Simulation summary

crystal, space group, system, theory, remark, result
hexagonal La3CuHfS7, "P6_3, no. 173", -, PET-OMat-S (machine-learned potential), doubtful: it relaxed to a cell whose proportions differ from the given one's by over 8%, GH 16.61 GPa; VRH Young's modulus 45.06 GPa; elastic stiffness c11 80.81 GPa; elastic stiffness c12 34.95 GPa; elastic stiffness c13 45.45 GPa; elastic stiffness c33 59.57 GPa
tetragonal MnFe3S4, "P-42m, no. 111", -, SevenNet-0 (machine-learned potential), -, GH 23.56 GPa; VRH Young's modulus 59.56 GPa; isotropic Poisson ratio (VRH) 0.264; polycrystalline longitudinal elastic wave velocity vl 4.183 km/s; aggregate shear-wave velocity VS 2.368 km/s; Debye temperature from elastic constants 302.9 K
Na3ClBr2, P-3m1, -, SevenNet-l3i5 (machine-learned potential), -, GH 11.05 GPa; VRH Young's modulus 28.09 GPa; elastic stiffness c11 34.70 GPa; elastic stiffness c12 13.08 GPa; elastic stiffness c13 13.75 GPa; elastic stiffness c33 33.66 GPa
orthorhombic FeRhPt4, "Amm2, no. 38", -, PET-OMat-S (machine-learned potential), -, GH 69.14 GPa; VRH Young's modulus 179.3 GPa; isotropic Poisson ratio (VRH) 0.297; polycrystalline longitudinal elastic wave velocity vl 3.686 km/s; aggregate shear-wave velocity VS 1.982 km/s; Debye temperature from elastic constants 268.5 K
FePd2Au, R-3m, -, EAM (force field), -, GH 44.79 GPa; VRH Young's modulus 123.7 GPa; elastic stiffness c11 252.4 GPa; elastic stiffness c12 144.7 GPa; elastic stiffness c13 128.0 GPa; elastic stiffness c33 255.4 GPa
Sc2FeC2, C2/m, -, PET-OMat-S (machine-learned potential), -, GH 64.03 GPa; VRH Young's modulus 165.0 GPa; isotropic Poisson ratio (VRH) 0.288; polycrystalline longitudinal elastic wave velocity vl 7.062 km/s; aggregate shear-wave velocity VS 3.850 km/s; Debye temperature from elastic constants 543.0 K
trigonal Mo2Nb2CN, "P3m1, no. 156", -, MACE-MPA-0 (machine-learned potential), -, GH 83.15 GPa; VRH Young's modulus 226.4 GPa; elastic stiffness c11 420.2 GPa; elastic stiffness c12 175.4 GPa; elastic stiffness c13 206.0 GPa; elastic stiffness c33 432.2 GPa
Mo8Ni, I4/mmm, -, EAM (force field), -, GH 111.5 GPa; VRH Young's modulus 287.9 GPa; elastic stiffness c11 374.3 GPa; elastic stiffness c12 152.3 GPa; elastic stiffness c13 150.4 GPa; elastic stiffness c33 408.9 GPa
rhombohedral BaCaAsBr, "R-3m, no. 166", -, DFT (r2SCAN), -, GH 13.63 GPa; VRH Young's modulus 35.45 GPa; elastic stiffness c11 52.38 GPa; elastic stiffness c12 29.43 GPa; elastic stiffness c13 22.93 GPa
triclinic Ta2Nb2GeP7, "P1, no. 1", -, PET-OMat-S (machine-learned potential), -, GH 73.26 GPa; VRH Young's modulus 185.7 GPa; isotropic Poisson ratio (VRH) 0.268; polycrystalline longitudinal elastic wave velocity vl 5.738 km/s; aggregate shear-wave velocity VS 3.233 km/s; Debye temperature from elastic constants 420.4 K
orthorhombic Ag2SiTe3, "Imm2, no. 44", -, DFT (r2SCAN), -, GH 14.21 GPa; VRH Young's modulus 38.59 GPa; isotropic Poisson ratio (VRH) 0.358; polycrystalline longitudinal elastic wave velocity vl 3.359 km/s; aggregate shear-wave velocity VS 1.581 km/s; Debye temperature from elastic constants 169.6 K
monoclinic FePt2Co6, "C2/m, no. 12", -, MACE-MPA-0 (machine-learned potential), -, GH 83.23 GPa; VRH Young's modulus 219.3 GPa; isotropic Poisson ratio (VRH) 0.318; polycrystalline longitudinal elastic wave velocity vl 5.097 km/s; aggregate shear-wave velocity VS 2.636 km/s; Debye temperature from elastic constants 380.4 K
KSrHgSb, P-43m, -, PET-OMat-S+D3(BJ) (machine-learned potential), -, GH 20.13 GPa; VRH Young's modulus 47.65 GPa; elastic stiffness c11 52.68 GPa; elastic stiffness c12 11.33 GPa; elastic stiffness c44 19.77 GPa; isotropic Poisson ratio (VRH) 0.184
IrCr2AsO8, Cmmm, -, MACE-MPA-0 (machine-learned potential), -, GH 89.97 GPa; VRH Young's modulus 236.0 GPa; isotropic Poisson ratio (VRH) 0.311; polycrystalline longitudinal elastic wave velocity vl 7.033 km/s; aggregate shear-wave velocity VS 3.680 km/s; Debye temperature from elastic constants 561.5 K
CsMg4PAs2, P4/mmm, -, DFT-LDA, -, GH 23.27 GPa; VRH Young's modulus 56.67 GPa; elastic stiffness c11 89.15 GPa; elastic stiffness c12 17.29 GPa; elastic stiffness c13 13.89 GPa
CrFe2Ni9, P4/mmm, -, MEAM (force field), -, GH 85.19 GPa; VRH Young's modulus 221.5 GPa; elastic stiffness c11 265.8 GPa; elastic stiffness c12 142.4 GPa; elastic stiffness c13 147.2 GPa; elastic stiffness c33 258.2 GPa
rhombohedral PdCu2Zn2, "R-3m, no. 166", -, PET-OMat-S (machine-learned potential), -, GH 31.04 GPa; VRH Young's modulus 85.98 GPa; elastic stiffness c11 203.5 GPa; elastic stiffness c12 98.06 GPa; elastic stiffness c13 86.03 GPa; elastic stiffness c33 179.0 GPa
tetragonal CrCuAl, "I4mm, no. 107", -, MACE-MPA-0 (machine-learned potential), not the ground state; doubtful: it relaxed to a cell whose proportions differ from the given one's by over 8%, GH 40.28 GPa; VRH Young's modulus 106.7 GPa; elastic stiffness c11 172.8 GPa; elastic stiffness c12 38.84 GPa; elastic stiffness c13 130.3 GPa; elastic stiffness c33 176.4 GPa
CdZn6S7, R3m, -, Stillinger-Weber (force field), -, GH 26.40 GPa; VRH Young's modulus 71.09 GPa; elastic stiffness c11 112.1 GPa; elastic stiffness c12 55.28 GPa; elastic stiffness c13 59.38 GPa; elastic stiffness c33 123.0 GPa
orthorhombic TaW7, "Immm, no. 71", -, PET-MAD-S 1.6 (machine-learned potential), -, GH 115.8 GPa; VRH Young's modulus 296.0 GPa; isotropic Poisson ratio (VRH) 0.278; polycrystalline longitudinal elastic wave velocity vl 4.467 km/s; aggregate shear-wave velocity VS 2.479 km/s; Debye temperature from elastic constants 325.1 K
tetragonal Al2Te3, "I4_1md, no. 109", -, MACE-MPA-0 (machine-learned potential), -, GH 9.51 GPa; VRH Young's modulus 24.23 GPa; elastic stiffness c11 40.92 GPa; elastic stiffness c12 14.55 GPa; elastic stiffness c13 6.69 GPa; elastic stiffness c33 28.16 GPa
rhombohedral SnSi5, "R32, no. 155", constrained to the GeSi5 lattice, PET-OMat-S (machine-learned potential), -, GH 45.86 GPa; VRH Young's modulus 118.9 GPa; elastic stiffness c11 160.0 GPa; elastic stiffness c12 73.98 GPa; elastic stiffness c13 53.58 GPa; elastic stiffness c33 194.3 GPa
NbV2Ge, Ama2, -, PET-MAD-S 1.6 (machine-learned potential), -, GH 68.98 GPa; VRH Young's modulus 179.7 GPa; isotropic Poisson ratio (VRH) 0.302; polycrystalline longitudinal elastic wave velocity vl 5.664 km/s; aggregate shear-wave velocity VS 3.014 km/s; Debye temperature from elastic constants 410.0 K
cubic Ir7In, "Fm-3m, no. 225", -, DFT (PBEsol), -, GH 180.6 GPa; VRH Young's modulus 459.2 GPa; elastic stiffness c11 516.6 GPa; elastic stiffness c12 243.8 GPa; elastic stiffness c44 217.9 GPa; isotropic Poisson ratio (VRH) 0.271
AlScGe2O7, C2, -, MACE-MPA-0+D3(BJ) (machine-learned potential), -, GH 44.60 GPa; VRH Young's modulus 122.1 GPa; isotropic Poisson ratio (VRH) 0.369; polycrystalline longitudinal elastic wave velocity vl 7.046 km/s; aggregate shear-wave velocity VS 3.213 km/s; Debye temperature from elastic constants 477.6 K
tetragonal NdSb2O4Cl, "P4/mmm, no. 123", -, MACE-MPA-0 (machine-learned potential), -, GH 19.93 GPa; VRH Young's modulus 55.04 GPa; elastic stiffness c11 165.2 GPa; elastic stiffness c12 89.92 GPa; elastic stiffness c13 35.79 GPa; elastic stiffness c33 92.45 GPa
Ba2CaRu3O9, R-3m, -, SevenNet-l3i5 (machine-learned potential), -, GH 16.60 GPa; VRH Young's modulus 47.34 GPa; elastic stiffness c11 160.1 GPa; elastic stiffness c12 86.93 GPa; elastic stiffness c13 71.59 GPa; elastic stiffness c33 176.9 GPa
orthorhombic Zr5NbC2As2, "Amm2, no. 38", -, PET-OMat-S (machine-learned potential), -, GH 80.77 GPa; VRH Young's modulus 205.5 GPa; isotropic Poisson ratio (VRH) 0.272; polycrystalline longitudinal elastic wave velocity vl 6.036 km/s; aggregate shear-wave velocity VS 3.378 km/s; Debye temperature from elastic constants 435.7 K
orthorhombic BaSrSnO4, "Cmcm, no. 63", -, MACE-MPA-0 (machine-learned potential), -, GH 39.56 GPa; VRH Young's modulus 105.1 GPa; isotropic Poisson ratio (VRH) 0.329; polycrystalline longitudinal elastic wave velocity vl 5.096 km/s; aggregate shear-wave velocity VS 2.574 km/s; Debye temperature from elastic constants 339.6 K
rhombohedral RuNiGe2Si2, "R-3m, no. 166", -, SevenNet-l3i5 (machine-learned potential), -, GH 12.23 GPa; VRH Young's modulus 35.68 GPa; elastic stiffness c11 156.7 GPa; elastic stiffness c12 134.6 GPa; elastic stiffness c13 136.3 GPa; elastic stiffness c33 203.3 GPa
triclinic ordered Cd0.75Hg0.25Se0.25S0.75, "P1, no. 1", -, MACE-MPA-0 (machine-learned potential), -, GH 13.66 GPa; VRH Young's modulus 37.36 GPa; highest Gamma-point phonon wavenumber of the calculated cell 263.1 cm-1; ΔE vs. Amm2 order 1.521 meV atom⁻¹; isotropic Poisson ratio (VRH) 0.368; polycrystalline longitudinal elastic wave velocity vl 3.480 km/s
tetragonal TiMnPt2, "P4/mmm, no. 123", -, PET-OMat-S (machine-learned potential), -, GH 112.9 GPa; VRH Young's modulus 281.5 GPa; elastic stiffness c11 256.6 GPa; elastic stiffness c12 119.3 GPa; elastic stiffness c13 141.2 GPa; elastic stiffness c33 397.1 GPa